Task: estimate the r2SCAN result for RuLa3Ge3 (Cmcm) (remark: the magnetic order is undecided).
Answer: total magnetic moment per atom 0.1 μB per atom